DFT (PBEsol) run on Cu₂C₃S₃ (P-1, No. 2) finished: lattice constant a = 3.801 angstrom, unit cell dimension b = 8.243 angstrom, unit-cell parameter c = 8.289 angstrom
HSE06 hybrid DFT run on CaF₂ (Fm-3m, No. 225), Zn(Ca) center, site fraction 1/8 finished: lattice constant a = 5.453 angstrom, mean distance between the dopant and its 8 nearest neighbours = 2.309 angstrom, per-atom volume change ΔV/V_0 = -0.786 %
HSE06 hybrid DFT run on SrCaSn₂Te₄ (P2/m, No. 10) finished: lattice constant a = 7.917 angstrom, unit cell dimension b = 4.569 angstrom, unit-cell parameter c = 7.975 angstrom, density = 5.339 g/cm³, average nearest-neighbor distance ⟨d_NN⟩ = 3.213 angstrom, average distance from Sn to its 6 nearest neighbors = 3.216 angstrom
r2SCAN meta-GGA run on Ga7P2Sb5 (Cm) finished: lattice constant a = 7.285 angstrom, unit cell dimension b = 4.206 angstrom, unit-cell parameter c = 24.18 angstrom
r2SCAN meta-GGA run on NbRh (Pmma, No. 51), Ag(Nb) center (site 1 of 2), site fraction 1/12 finished: lattice constant a = 13.70 angstrom, unit cell dimension b = 2.846 angstrom, unit-cell parameter c = 4.807 angstrom, mean distance between the dopant and its 12 nearest neighbours = 2.806 angstrom, per-atom volume change ΔV/V_0 = -0.184 %
r2SCAN meta-GGA run on Mg₃ScZr₂ (C2/m, No. 12) finished: lattice constant a = 19.98 angstrom, unit cell dimension b = 3.162 angstrom, unit-cell parameter c = 10.14 angstrom
DFT (PBEsol) run on Fe₆SnSi (P4/mmm, No. 123) finished: lattice constant a = 3.960 angstrom, unit-cell parameter c = 5.990 angstrom
HSE06 hybrid DFT run on Bi6TeO12 (R-3), Ge substituting for Bi, 16.7% Ge finished: lattice constant a = 10.41 angstrom, unit-cell parameter c = 9.259 angstrom, per-atom volume change ΔV/V_0 = -1.849 %
r2SCAN meta-GGA run on Sr3LaPt8 (Cm) finished: lattice constant a = 9.589 angstrom, unit cell dimension b = 5.536 angstrom, unit-cell parameter c = 9.557 angstrom
r2SCAN meta-GGA run on Sc₂Se (P6₃/mmc, No. 194) finished: lattice constant a = 3.594 angstrom, unit-cell parameter c = 12.28 angstrom
r2SCAN meta-GGA run on D019 WIr₃, Ru(W) center, site fraction 1/6 finished: lattice constant a = 5.505 angstrom, unit-cell parameter c = 4.386 angstrom, mean distance between the dopant and its 12 nearest neighbours = 2.733 angstrom, per-atom volume change ΔV/V_0 = -0.369 %
r2SCAN meta-GGA run on Rb₂RhF₆ (P-3m1, No. 164) finished: lattice constant a = 5.914 angstrom, unit-cell parameter c = 4.780 angstrom; vs experimental value: a = 5.9, c = 4.8 Å (trigonal)
r2SCAN meta-GGA run on MoCu₂Al₆ (P-3m1, No. 164) finished: lattice constant a = 3.953 angstrom, unit-cell parameter c = 10.94 angstrom
r2SCAN meta-GGA run on YbNi₂Si₂ (I4/mmm, No. 139) finished: lattice constant a = 3.917 angstrom, unit-cell parameter c = 9.557 angstrom
DFT (PBEsol) run on Co₂B (I4/mcm, No. 140), Zr(Co) center, site fraction 1/16 finished: lattice constant a = 4.976 angstrom, unit-cell parameter c = 4.276 angstrom, mean distance between the dopant and its 15 nearest neighbours = 2.550 angstrom, per-atom volume change ΔV/V_0 = 5.274 %
r2SCAN meta-GGA run on MnFe₂Co₉ (P4/mmm, No. 123) finished: lattice constant a = 2.504 angstrom, unit-cell parameter c = 21.55 angstrom
r2SCAN meta-GGA run on skutterudite LaRu₄As₁₂, Pt(Ru) center, site fraction 1/8 finished: lattice constant a = 8.560 angstrom, mean distance between the dopant and its 6 nearest neighbours = 2.511 angstrom, per-atom volume change ΔV/V_0 = 0.539 %
r2SCAN meta-GGA run on Ta₅MoN₆ (P31m, No. 157) finished: lattice constant a = 5.192 angstrom, unit-cell parameter c = 5.791 angstrom
r2SCAN meta-GGA run on BaNi₂SnSb (P4/nmm, No. 129) finished: lattice constant a = 4.549 angstrom, unit-cell parameter c = 10.57 angstrom
HSE06 hybrid DFT run on Ga₂Al₂PAs₃ (Cm, No. 8), B(Ga) center (site 1 of 3), 25% B-doped finished: lattice constant a = 10.99 angstrom, unit cell dimension b = 7.787 angstrom, unit-cell parameter c = 9.558 angstrom, mean distance between the dopant and its 4 nearest neighbours = 2.116 angstrom, per-atom volume change ΔV/V_0 = -6.107 %
r2SCAN meta-GGA run on Sc₃AuAl₂ (P4/mmm, No. 123) finished: lattice constant a = 3.417 angstrom, unit-cell parameter c = 9.937 angstrom, density = 5.520 g/cm³, average nearest-neighbor distance ⟨d_NN⟩ = 2.918 angstrom, closest atom–atom distance = 2.916 angstrom
HSE06 hybrid DFT run on Bi₂AsS₂ (C2/m, No. 12), Sb(Bi) center (3-fold site), 12.5% Sb-doped finished: lattice constant a = 10.94 angstrom, unit cell dimension b = 4.045 angstrom, unit-cell parameter c = 12.87 angstrom, mean distance between the dopant and its 3 nearest neighbours = 2.621 angstrom, per-atom volume change ΔV/V_0 = -0.505 %
r2SCAN meta-GGA run on Li₂ZnSnS₄ (Pc, No. 7), Cd(Li) center (site 1 of 2), site fraction 1/8 finished: lattice constant a = 6.435 angstrom, unit cell dimension b = 6.795 angstrom, unit-cell parameter c = 10.28 angstrom, mean distance between the dopant and its 4 nearest neighbours = 2.543 angstrom, per-atom volume change ΔV/V_0 = 2.107 %
r2SCAN meta-GGA run on Ca4Mg (P-421c) finished: lattice constant a = 7.149 angstrom, unit-cell parameter c = 7.788 angstrom, density = 1.540 g/cm³, average nearest-neighbor distance ⟨d_NN⟩ = 3.351 angstrom, closest atom–atom distance = 3.351 angstrom